1. AgCd$_{2}$AlTe$_{4}$ (silver cadmium aluminum telluride) [#121], antisite Cd on the Al sublattice (Cd$_\text{Al}$), Δμ at the growth limit of lowest defect ΔH$_{f}$: r2SCAN+rVV10 with HSE06 band edges defect formation energy of the 0 charge state for E$_{F}$ at the valence band edge 0.99 eV, defect formation energy of the -1 charge state for E$_{F}$ at the valence band edge 1.13 eV
2. SrZr4(AsO4)6 [R-3], (0001) surface, ending in Zr over 3 O and 3 O: DFT-r2SCAN displacement of surface zirconium atoms away from the middle of the slab -0.60 Å
3. Nd$_{3}$CuSnS$_{7}$ (neodymium copper tin sulfide) [#173], (11$\bar{2}$0) face, Nd-terminated, with half a plane of Nd and 2 S beneath: DFT-r2SCAN (remark: 4f levels left out) energy of occupied surface states above the valence band maximum 0.19 eV, depth of empty surface states below the conduction band minimum 0.47 eV, scalar surface stress ½ Tr f (positive if tensile) 0.1 N/m
4. zircon-type hafnium silicate, complex formed by Al incorporated on the Si sublattice and N incorporated on the O sublattice (Al$_\text{Si}$–N$_\text{O}$): DFT-HSE06 net magnetic moment of the defect with charge +3 1 μB, net magnetic moment of the defect with charge -1 1 μB, net magnetic moment of the defect with charge -2 0 μB
5. TbCo4B [P6/mmm, #191], (0001) surface, terminated by 3 Co over TbB2 and, on the other side, terminated by TbCo2 over 3 Co: DFT-r2SCAN surface energy averaged over both terminations 2.17 J m-2, average tensile surface stress (τ$_{11}$ + τ$_{22}$)/2 0.6 N/m
6. K$_{2}$AuSb (potassium gold antimonide) [#63], (310) face, Sb-terminated, with 2 K beneath, from the bulk band edges: r2SCAN+rVV10 IP 2.96 eV
7. K$_{2}$HgO$_{2}$ (potassium mercury oxide) [#139], (101) face, K-terminated, with O beneath, from the bulk band edges: DFT-HSE06 IP 4.13 eV
8. VFe$_{4}$AlSi$_{2}$ (vanadium iron aluminum silicide) [#166], (10$\bar{1}$1) face, terminated by half a plane of Al, with Fe beneath: DFT-r2SCAN theoretical E$_{g}$(surface) 0.00 eV